Simulation summary

Ag5In4 (space group P-1)
functional: r2SCAN
second-order elastic constant C11: 91.6 GPa
second-order elastic constant C12: 64.1 GPa
second-order elastic constant C13: 59.9 GPa
second-order elastic constant C22: 111 GPa
second-order elastic constant C23: 65.6 GPa
second-order elastic constant C33: 71.4 GPa

tetragonal RbLiHgTe2 (space group I-4m2, No. 119)
functional: r2SCAN+rVV10 shifted to the HSE06 gap
n(E ⊥ c) at 589 nm: 3.10
refractive index for 589 nm light polarised parallel to the c-axis: 3.01